## 4H-SiC (P6$_{3}$mc), interstitial O atom neighboring a Si antisite on the C site (O$_\text{i}$–Si$_\text{C}$), most favourable atomic arrangement for each defect charge
DFT (r2SCAN) results
remark: not checked against measurements
minimum principal component of the elastic dipole tensor for q = 0 (positive = expansive): 26.9 eV
second-largest principal component of the elastic dipole tensor for charge state 0 (positive if the defect expands the lattice): 27.8 eV
highest principal component of the elastic dipole tensor, P$_{max}$ (charge state 0, positive for expansion of the host): 43.8 eV